Calculated properties

Y3Ru2In (space group P4/mmm), Zn substituting for In, 1 in 4 by PET-MAD-S 1.6 (machine-learned potential) => substitution energy 0.55 eV
CsCl-type LaAg (space group No. 221) by r²SCAN => enthalpy of formation -0.26 eV per atom